Formula	Space group	Case	Theory	Remark	Result
In-Ga-Zn oxide (amorphous, 2:1:2 metal atomic ratio)	-	Zn atom (bonded to 5 O at 1.96 to 2.20 Å), pristine structure from quench run 7	r2SCAN meta-GGA	such values missed their lab check; a learned potential made the glass	zinc-67 quadrupolar coupling C_Q 10.8 MHz; asymmetry η$_Q$ of the quadrupole coupling tensor 0.88
In-Ga-Zn oxide (amorphous, 10:1:1 metal atomic ratio)	-	In atom (bonded to 6 O; 3.47 Å from the defect) at an O vacancy with one H 3.6 Å away (charge -1; as H on metal; the missing O was bonded to 3 In and 1 Zn; the metals nearest to the vacant site are In at 1.7 Å, In at 2.0 Å, In at 2.3 Å, In at 3.5 Å and In at 3.9 Å)	LAK on r2SCAN geometries	such values missed their lab check, which had only other elements; a learned potential made the glass; it may ionize in a larger cell; metals trap two of the electrons, and in HSE06 such forms are almost never as stable as charge +1; the sign means little, as η is near 1	QCC C_Q for In-115 230 MHz
atomic H adsorbed on Al-terminated γ-TiAl(110) precovered with 10.2 CH3 per nm²	-	periodic surface cell of 1.37 square nanometres	optB88-vdW//rev-vdW-DF2	the same calculation in rev-vdW-DF2 missed its lab check on clean surfaces; the surface itself rearranges; the layer rearranges into a lower form than its reference; may include a further rebuilding of the surface	formation energy referenced to gas-phase H$_2$ -0.77 eV; change in E$_{ads}$ with respect to the pristine surface (positive = less strongly bound) -0.23 eV
Ti,C-codoped wurtzite Al$_{0.75}$Sc$_{0.25}$N with 8.33% of the cation sites occupied by Ti and 8.33% of the anion sites by C	-	cell relaxed to zero stress, single Al$_{32}$Sc$_{12}$Ti$_4$C$_4$N$_{44}$ SQS, all units switched together via the layered hexagonal phase	DFT-LDA	not checked against measurements	polarisation switching barrier 55.1 meV per formula unit; energy difference between the reversed and initial states at fixed dopant positions 26.2 meV per formula unit; P$_s$ along c (ΔP/2) 105.9 μC/cm²
the aqueous cleavage of the Si-Si bond of Si(SiH3)F2-SiH3 (a cluster model of silicon) by HF2⁻	-	2 further explicit waters, etchant at 1 mol/L, associative path	LC-ωPBE-D3(BJ)/SMD//B3LYP-D4	this method missed its lab check	ΔG$_{RC}$ relative to isolated reactants (T = 25 °C) 22.9 kJ/mol; Gibbs free energy of the first intermediate (adduct) relative to the separated reactants at 25 °C 1.5 kJ/mol; relative Gibbs energy of TS2 (Si-Si cleavage, 25 °C, separated reactants = 0) 77.6 kJ/mol; ΔG of the second intermediate vs. separated reactants (bond broken, new group bound to the center, 25 °C) 73.6 kJ/mol; Gibbs energy ΔG of the post-reactive complex relative to the reactants at infinite separation (25 °C) -124.2 kJ/mol
aqueous cleavage of the Ga-O bond of Ga(OH)2(H2O)-OZn(OH)(H2O)2 (a cluster model of an oxide of In, Ga, Zn or Sn, such as IGZO or ITO) by H2O2 (keeping its O-O bond)	-	1 M etchant, 3 more waters treated explicitly, bond from the metal to the incoming group forms first	PBE0-D3(BJ)/SMD//B3LYP-D4	this method missed its lab check; the metal has fewer neighbors than in many solids, so may react far more easily than its film; the metal may hold too few waters; ωB97M-V's barriers on metals are below measured ones; forms with a further bridge, which can be much lower, were left out	log10 of the Eyring rate constant per bond (s⁻¹) at 25 °C and 1 M etchant 3.7
bare (-111) surface of monoclinic HfO$_2$	-	N atom (bonded to 2 C and Zr) of intact adsorbed ZrCp(NMe2)3, 0.76 nm⁻² coverage	r2SCAN ΔSCF on r2SCAN+rVV10 geometries	not checked against measurements	N 1s core-level shift (CLS) vs. gas-phase CpZr(NMe2)3 N bonded to 2 C and Zr, mean of 3 alike atoms -0.31 eV; initial-state part of the N 1s shift (relative to N bonded to 2 C and Zr in gaseous ZrCp(NMe2)3, a mean over 3 such atoms) 0.73 eV; final-state (screening) part of the N 1s shift (relative to N bonded to 2 C and Zr in gaseous ZrCp(NMe2)3, a mean over 3 such atoms) -1.04 eV
Si$_2$Ti	Cmcm, no. 63	molybdenum-for-silicon substitution, lowest of the nonequivalent sites, elemental-reference or zero-vacancy-energy bounds for the rich limits, equilibrium with other compounds disregarded	optB86b-vdW on r2SCAN geometries	not checked against measurements	defect formation energy of dissolved Mo, Ti-rich chemical potentials, bulk Mo reference 0.51 eV; defect formation energy of dissolved Mo, Si-rich chemical potentials, bulk Mo reference 1.35 eV